1. SrCu4P2 in P42/mnm: r2SCAN meta-GGA interband ε2 (3 eV) 10, interband ε2 (5 eV) 7.5
2. Sc-Ti-Zn compound Sc₂TiZn₆ in P6/mmm: r2SCAN meta-GGA interband ε2 (3 eV) 8.3, interband ε2 (5 eV) 14
3. Nb₃Ga₂C (niobium gallium carbide) in P4₁32: r2SCAN meta-GGA interband ε2 (0.5 eV) 74, interband ε2 (0.75 eV) 38, interband ε2 (1 eV) 29, interband ε2 (1.25 eV) 33, interband ε2 (1.5 eV) 33, interband ε2 (2 eV) 26
4. La₈GeTe₄S₃ in R-3m: r2SCAN+rVV10 interband ε2 (0.5 eV) 49, interband ε2 (0.75 eV) 19, interband ε2 (1 eV) 19, interband ε2 (1.25 eV) 8.1, interband ε2 (1.5 eV) 5.2, interband ε2 (2 eV) 3.8